Computed values

Crystal; Case; Method; Remark; Result
non-crystalline In-Ga oxide of metal composition In:Ga = 1:5; "O atom (bonded to 2 In and 1 Ga; 3.06 Å from the defect) at interstitial H (charge -1; as a hydroxyl; nearest metals Ga at 2.5 Å, In at 2.5 Å, Ga at 2.5 Å, Ga at 2.8 Å and In at 2.9 Å)"; DFT-r2SCAN; "such values missed their lab check; a learned potential made the glass; metals trap two of the electrons, and in HSE06 such forms are almost never as stable as charge +1"; "electric quadrupole coupling constant C_Q of the O-17 nucleus 5.86 MHz; electric field gradient asymmetry parameter 0.70"
amorphous InGaZnO₄; O atom (bonded to 1 In, 1 Ga and 2 Zn at 1.93 to 2.24 Å), defect-free, melt-quenched sample 6; LAK on r²SCAN geometries; "such values missed their lab check; a learned potential made the glass"; electric quadrupole coupling constant C_Q of the O-17 nucleus -0.80 MHz
non-crystalline In-Zn oxide of metal composition In:Zn = 1:3; "O atom (bonded to 1 In and 3 Zn; 2.31 Å from the defect) at interstitial H (charge +1; as a hydroxyl; nearest metals Zn at 2.4 Å, Zn at 2.4 Å, Zn at 2.5 Å, Zn at 2.9 Å and Zn at 2.9 Å)"; HSE06 on r²SCAN geometries; "such values missed their lab check; a learned potential made the glass"; electric quadrupole coupling constant C_Q of the O-17 nucleus 2.76 MHz
amorphous phase of In-Ga-Zn-O with 10:1:1 cation stoichiometry; "O atom (bonded to 3 In; 3.95 Å from the defect) at interstitial H (charge -1; as a hydroxyl; nearest metals In at 2.6 Å, Ga at 2.7 Å, In at 2.7 Å, In at 2.7 Å and In at 2.8 Å)"; DFT-r2SCAN; "such values missed their lab check; a learned potential made the glass; it may ionize in a larger cell; metals trap two of the electrons, and in HSE06 such forms are almost never as stable as charge +1"; "electric quadrupole coupling constant C_Q of the O-17 nucleus 5.80 MHz; electric field gradient asymmetry parameter 0.45"
non-crystalline In-Ga oxide of metal composition In:Ga = 2:1; O atom (bonded to 3 In and 1 Ga at 1.94 to 2.34 Å), defect-free, melt-quenched sample 1; LAK on r²SCAN geometries; "such values missed their lab check; a learned potential made the glass"; electric quadrupole coupling constant C_Q of the O-17 nucleus 2.39 MHz
amorphous phase of In-Ga-Zn-O with 2:1:1 cation stoichiometry; "O atom (bonded to 3 In and 1 Ga; 3.88 Å from the defect) at interstitial H (charge +1; as a hydroxyl; nearest metals Ga at 2.5 Å, In at 2.6 Å, In at 2.6 Å, Zn at 2.8 Å and In at 2.9 Å)"; DFT-r2SCAN; "such values missed their lab check; a learned potential made the glass"; "electric quadrupole coupling constant C_Q of the O-17 nucleus 2.84 MHz; electric field gradient asymmetry parameter 0.63"
amorphous phase of In-Ga-Zn-O with 5:1:6 cation stoichiometry; "O atom (bonded to 1 In, 1 Ga and 2 Zn; 3.41 Å from the defect) at an O vacancy holding one H (charge +1; as H on metal; the missing O was bonded to 2 In and 2 Zn; nearest metals Zn at 2.0 Å, In at 2.2 Å, Zn at 2.2 Å, In at 2.3 Å and Ga at 3.7 Å)"; HSE06 on r²SCAN geometries; "such values missed their lab check; a learned potential made the glass"; electric quadrupole coupling constant C_Q of the O-17 nucleus 0.92 MHz
amorphous phase of In-Ga-Zn-O with 1:1:4 cation stoichiometry; O atom (bonded to 1 In, 1 Ga and 1 Zn at 1.87 to 2.15 Å), defect-free, melt-quenched sample 1; LAK on r²SCAN geometries; "such values missed their lab check; a learned potential made the glass"; electric quadrupole coupling constant C_Q of the O-17 nucleus 4.86 MHz